reaction Mo(Cp)* → Mo* + (Cp)* on Mo(321) by harmonic transition-state theory on optB88-vdW//rev-vdW-DF2 (remark: the same calculation in rev-vdW-DF2 missed its lab check on barriers) -> log10 of the forward rate constant in s⁻¹ at 200 °C 10.0, log10 of the forward rate constant in s⁻¹ at 300 °C 10.5, log10 of the forward rate constant in s⁻¹ at 400 °C 10.9, log10 kb (s⁻¹ per site, unit coverages) at 300 °C 7.6